DFT results

| Formula | Space group | Theory | Result |
|---|---|---|---|
| tetragonal Cr2CoRh9 | P4/mmm, No. 123 | r2SCAN meta-GGA | zz component of the Cr electric-field-gradient tensor in its principal axis system -0.15 ×10²¹ V/m²; EFG asymmetry (Cr) 0.00; Cr NQCC (absolute value) 0.553 MHz; highest ν_NQR(Cr) 0.277 MHz; zz component of the Co electric-field-gradient tensor in its principal axis system 3.87 ×10²¹ V/m²; EFG asymmetry (Co) 0.00 |
| monoclinic Sr2Fe2Ge2N | C2/m, No. 12 | r2SCAN meta-GGA | zz component of the Ge electric-field-gradient tensor in its principal axis system 10.0 ×10²¹ V/m²; EFG asymmetry (Ge) 0.38; Ge NQCC (absolute value) 47.4 MHz; highest ν_NQR(Ge) 7.80 MHz; zz component of the N electric-field-gradient tensor in its principal axis system -1.75 ×10²¹ V/m²; EFG asymmetry (N) 0.26 |
| triclinic BaRh(SO4)2 | P-1, No. 2 | r2SCAN meta-GGA | zz component of the Ba electric-field-gradient tensor in its principal axis system -16.6 ×10²¹ V/m²; EFG asymmetry (Ba) 0.56; Ba NQCC (absolute value) 94.9 MHz; highest ν_NQR(Ba) 49.9 MHz; zz component of the Rh electric-field-gradient tensor in its principal axis system -6.98 ×10²¹ V/m²; EFG asymmetry (Rh) 0.32 |
| monoclinic Pb3(BO3)2 | C2/m, No. 12 | r²SCAN+rVV10 | zz component of the B electric-field-gradient tensor in its principal axis system 2.65 ×10²¹ V/m²; EFG asymmetry (B) 0.07; B NQCC (absolute value) 2.60 MHz; highest ν_NQR(B) 1.30 MHz |
| trigonal GdGeSbO6 | P312, No. 149 | r2SCAN meta-GGA | zz component of the O electric-field-gradient tensor in its principal axis system -8.40 ×10²¹ V/m²; EFG asymmetry (O) 0.66; O NQCC (absolute value) 5.20 MHz; highest ν_NQR(O) 1.45 MHz |
| orthorhombic CaRu2SiC | Cmcm, No. 63 | r2SCAN meta-GGA | zz component of the Ca electric-field-gradient tensor in its principal axis system -0.53 ×10²¹ V/m²; EFG asymmetry (Ca) 0.19; Ca NQCC (absolute value) 0.521 MHz; highest ν_NQR(Ca) 0.111 MHz; zz component of the Ru electric-field-gradient tensor in its principal axis system -9.54 ×10²¹ V/m²; EFG asymmetry (Ru) 0.67 |
| tetragonal BaIn4Sn3 | P4/mmm, No. 123 | r2SCAN meta-GGA | zz component of the Ba electric-field-gradient tensor in its principal axis system -3.42 ×10²¹ V/m²; EFG asymmetry (Ba) 0.00; Ba NQCC (absolute value) 19.5 MHz; highest ν_NQR(Ba) 9.76 MHz; zz component of the In electric-field-gradient tensor in its principal axis system -8.66 ×10²¹ V/m²; EFG asymmetry (In) 0.56 |
| Sr2CaTeO6 | R-3 | r2SCAN meta-GGA | zz component of the Sr electric-field-gradient tensor in its principal axis system 4.87 ×10²¹ V/m²; EFG asymmetry (Sr) 0.00; Sr NQCC (absolute value) 36.0 MHz; highest ν_NQR(Sr) 5.99 MHz; zz component of the Ca electric-field-gradient tensor in its principal axis system 1.23 ×10²¹ V/m²; EFG asymmetry (Ca) 0.00 |
| tetragonal MgHf2Zn2 | P4/mbm, No. 127 | r2SCAN meta-GGA | zz component of the Mg electric-field-gradient tensor in its principal axis system 0.65 ×10²¹ V/m²; EFG asymmetry (Mg) 0.00; Mg NQCC (absolute value) 3.12 MHz; highest ν_NQR(Mg) 0.937 MHz; zz component of the Hf electric-field-gradient tensor in its principal axis system 20.2 ×10²¹ V/m²; EFG asymmetry (Hf) 0.16 |
| orthorhombic Sc6NiRh5 | Immm, No. 71 | r2SCAN meta-GGA | zz component of the Ni electric-field-gradient tensor in its principal axis system -0.32 ×10²¹ V/m²; EFG asymmetry (Ni) 0.23; Ni NQCC (absolute value) 1.25 MHz; highest ν_NQR(Ni) 0.632 MHz |
| orthorhombic BaLaPd2In4 | Amm2, No. 38 | r2SCAN meta-GGA | zz component of the Ba electric-field-gradient tensor in its principal axis system 5.46 ×10²¹ V/m²; EFG asymmetry (Ba) 0.03; Ba NQCC (absolute value) 31.1 MHz; highest ν_NQR(Ba) 15.6 MHz; zz component of the La electric-field-gradient tensor in its principal axis system 12.6 ×10²¹ V/m²; EFG asymmetry (La) 0.39 |
| Ba3HfNb4O15 | P4bm | r2SCAN meta-GGA | zz component of the Hf electric-field-gradient tensor in its principal axis system -26.0 ×10²¹ V/m²; EFG asymmetry (Hf) 0.66; Hf NQCC (absolute value) 2121 MHz; highest ν_NQR(Hf) 433 MHz; zz component of the Nb electric-field-gradient tensor in its principal axis system -8.49 ×10²¹ V/m²; EFG asymmetry (Nb) 0.06 |
| monoclinic Pd3Se2 | C2/c, No. 15 | r2SCAN meta-GGA | zz component of the Se electric-field-gradient tensor in its principal axis system -5.19 ×10²¹ V/m²; EFG asymmetry (Se) 0.76 |
| monoclinic K2Y2SnS6 | C2/m, No. 12 | r²SCAN+rVV10 | zz component of the K electric-field-gradient tensor in its principal axis system -1.95 ×10²¹ V/m²; EFG asymmetry (K) 0.10; K NQCC (absolute value) 2.85 MHz; highest ν_NQR(K) 1.43 MHz; zz component of the Y electric-field-gradient tensor in its principal axis system 2.58 ×10²¹ V/m²; EFG asymmetry (Y) 0.03 |
| TlCoSbCl6 | P312 | r²SCAN+U+rVV10 | zz component of the Tl electric-field-gradient tensor in its principal axis system -4.60 ×10²¹ V/m²; EFG asymmetry (Tl) 0.00; zz component of the Co electric-field-gradient tensor in its principal axis system 8.43 ×10²¹ V/m²; EFG asymmetry (Co) 0.00; Co NQCC (absolute value) 85.6 MHz; highest ν_NQR(Co) 18.3 MHz |
| cubic Li4AgCu3F12 | Im-3, No. 204 | r²SCAN+U | zz component of the Li electric-field-gradient tensor in its principal axis system 0.03 ×10²¹ V/m²; zz component of the Ag electric-field-gradient tensor in its principal axis system 0.00 ×10²¹ V/m²; zz component of the Cu electric-field-gradient tensor in its principal axis system -17.2 ×10²¹ V/m²; EFG asymmetry (Cu) 0.11; Cu NQCC (absolute value) 91.8 MHz; highest ν_NQR(Cu) 46.0 MHz |
| rhombohedral Mg2Pt3O8 | R-3m, No. 166 | r2SCAN meta-GGA | zz component of the Mg electric-field-gradient tensor in its principal axis system -0.55 ×10²¹ V/m²; EFG asymmetry (Mg) 0.00; Mg NQCC (absolute value) 2.65 MHz; highest ν_NQR(Mg) 0.794 MHz |
| Cs2OSeCl4 | Cmcm | r²SCAN+rVV10 | zz component of the Cl electric-field-gradient tensor in its principal axis system 15.7 ×10²¹ V/m²; EFG asymmetry (Cl) 0.08; Cl NQCC (absolute value) 31.1 MHz; highest ν_NQR(Cl) 15.6 MHz |
| tetragonal FrLaTe4 | P4/nbm, No. 125 | r²SCAN+rVV10 | zz component of the Te electric-field-gradient tensor in its principal axis system 73.8 ×10²¹ V/m²; EFG asymmetry (Te) 0.12 |
| monoclinic (H3O)4(SO4)2·9H2O | Cm, No. 8 | r²SCAN+rVV10 | zz component of the S electric-field-gradient tensor in its principal axis system 1.19 ×10²¹ V/m²; EFG asymmetry (S) 0.97; S NQCC (absolute value) 2.00 MHz; highest ν_NQR(S) 1.15 MHz |
| rhombohedral ZnB9N | R-3m, No. 166 | r2SCAN meta-GGA | zz component of the Zn electric-field-gradient tensor in its principal axis system -7.06 ×10²¹ V/m²; EFG asymmetry (Zn) 0.00; Zn NQCC (absolute value) 20.8 MHz; highest ν_NQR(Zn) 6.25 MHz; zz component of the N electric-field-gradient tensor in its principal axis system -1.34 ×10²¹ V/m²; EFG asymmetry (N) 0.00 |
| monoclinic Tm2Cr2C3 | C2/m, No. 12 | r2SCAN meta-GGA | zz component of the Cr electric-field-gradient tensor in its principal axis system 1.64 ×10²¹ V/m²; EFG asymmetry (Cr) 0.61; Cr NQCC (absolute value) 5.95 MHz; highest ν_NQR(Cr) 3.16 MHz |
| rutile-type VF2 | - | r²SCAN+U | zz component of the V electric-field-gradient tensor in its principal axis system 1.17 ×10²¹ V/m²; EFG asymmetry (V) 0.84; V NQCC (absolute value) 1.47 MHz; highest ν_NQR(V) 0.292 MHz; zz component of the F electric-field-gradient tensor in its principal axis system -6.67 ×10²¹ V/m²; EFG asymmetry (F) 0.34 |
| tetragonal SrMg9Zn2 | I4_1/amd, No. 141 | r2SCAN meta-GGA | zz component of the Sr electric-field-gradient tensor in its principal axis system -1.42 ×10²¹ V/m²; EFG asymmetry (Sr) 0.00; Sr NQCC (absolute value) 10.4 MHz; highest ν_NQR(Sr) 1.74 MHz; zz component of the Zn electric-field-gradient tensor in its principal axis system -2.44 ×10²¹ V/m²; EFG asymmetry (Zn) 0.79 |
| trigonal RbK3(TeO3)2 | P321, No. 150 | r2SCAN meta-GGA | zz component of the O electric-field-gradient tensor in its principal axis system 10.5 ×10²¹ V/m²; EFG asymmetry (O) 0.10; O NQCC (absolute value) 6.53 MHz; highest ν_NQR(O) 1.95 MHz |
| Mg2Au3In | P4/mmm | r2SCAN meta-GGA | zz component of the Mg electric-field-gradient tensor in its principal axis system 0.27 ×10²¹ V/m²; EFG asymmetry (Mg) 0.00; Mg NQCC (absolute value) 1.28 MHz; highest ν_NQR(Mg) 0.384 MHz; zz component of the In electric-field-gradient tensor in its principal axis system -4.71 ×10²¹ V/m²; EFG asymmetry (In) 0.00 |
| orthorhombic U2O(PO4)2 | Cmce, No. 64 | r²SCAN+U | zz component of the P electric-field-gradient tensor in its principal axis system 1.77 ×10²¹ V/m²; EFG asymmetry (P) 0.97 |
| Ba2Rh3Sn5 | Ibam | r2SCAN meta-GGA | zz component of the Ba electric-field-gradient tensor in its principal axis system 1.78 ×10²¹ V/m²; EFG asymmetry (Ba) 0.87; Ba NQCC (absolute value) 10.1 MHz; highest ν_NQR(Ba) 5.67 MHz |
| orthorhombic La5ScMg6 | Cmmm, No. 65 | r2SCAN meta-GGA | zz component of the Sc electric-field-gradient tensor in its principal axis system 0.38 ×10²¹ V/m²; EFG asymmetry (Sc) 0.31; Sc NQCC (absolute value) 2.02 MHz; highest ν_NQR(Sc) 0.428 MHz |
| monoclinic Ca2CoGe2 | C2/m, No. 12 | r2SCAN meta-GGA | zz component of the Co electric-field-gradient tensor in its principal axis system -5.21 ×10²¹ V/m²; EFG asymmetry (Co) 0.49; Co NQCC (absolute value) 52.9 MHz; highest ν_NQR(Co) 11.1 MHz |
| rhombohedral KTl2AsCl6 | R-3, No. 148 | r²SCAN+rVV10 | zz component of the K electric-field-gradient tensor in its principal axis system 1.66 ×10²¹ V/m²; EFG asymmetry (K) 0.00; K NQCC (absolute value) 2.42 MHz; highest ν_NQR(K) 1.21 MHz; zz component of the Tl electric-field-gradient tensor in its principal axis system 2.16 ×10²¹ V/m²; EFG asymmetry (Tl) 0.00 |
| monoclinic BaTeSe | C2, No. 5 | r²SCAN+rVV10 | zz component of the Te electric-field-gradient tensor in its principal axis system 88.5 ×10²¹ V/m²; EFG asymmetry (Te) 0.09; zz component of the Se electric-field-gradient tensor in its principal axis system 50.2 ×10²¹ V/m²; EFG asymmetry (Se) 0.15 |